DFT results

Compound; Symmetry; System; Theory; Remark; ²⁷Al isotropic hyperfine coupling constant [MHz]; ²⁷Al anisotropic hyperfine constant b (A∥ = a + 2b) [MHz]
2H-aluminum nitride; -; zinc-zinc pair (Zn_Al–Zn_Al), charge 0, spin 1, about Cs symmetry, nucleus: Al with 4 N at 1.87 to 1.90 Å, 2.91 Å from the atom with the most spin; PBEsol on HSE06 geometries; "not a gapped ground state in this method; sensitive to the k-mesh; the isotropic part lacks core polarization"; -6.16; 0.31
θ-Al2O3; C2/m; Mg on Al's site, charge 0, spin 1/2, on the Al site with 6 O at a mean 1.93 Å, about C1 symmetry, nucleus: Al with 4 O at 1.73 to 1.83 Å, 1.83 Å from the atom with the most spin; PBEsol on HSE06 geometries; "HSE06, which gave the structure, may spread the hole too far; the isotropic part lacks core polarization"; -13.9; 0.60